Calculated properties

r2SCAN meta-GGA run on La2TeF4 in R-3m finished: static k value = 16.0
r2SCAN+rVV10 run on GaInPdTe4 in I-4 (remark: without LO-TO splitting) finished: maximum zone-center phonon frequency (no LO-TO splitting) = 216 1/cm
r2SCAN meta-GGA run on BeSnF4 in C2221 (remark: without LO-TO splitting) finished: maximum zone-center phonon frequency (no LO-TO splitting) = 899 1/cm
rev-vdW-DF2 run on Sr2PtN in Cmcm finished: cell volume per atom = 22.7 Å³ per atom
r2SCAN meta-GGA run on OsNiLi2H6 in Fm-3m finished: formation enthalpy = -0.16 eV atom⁻¹
r2SCAN+rVV10 run on MgBa2Cl6 in P-62m finished: total magnetic moment per atom = 0.00 μ_B/atom
r2SCAN meta-GGA run on Ga2Yb in P63/mmc finished: calculated VBM–CBM gap = 0.00 eV
r2SCAN+rVV10 run on B1 cadmium selenide finished: crystal density = 7.02 g/cm^3, ΔE vs. competing phases = 63 meV atom⁻¹, cohesive energy Ec = 2.67 eV atom⁻¹, electronic density of states at the Fermi level N(EF) = 0.05 per eV per atom [observed: CdSe (P63mc): cohesive energy 484 kJ/mol, or 2.51 eV per atom (heats of formation); CdSe (hexagonal, P63mc): density 5.67 g/cm³]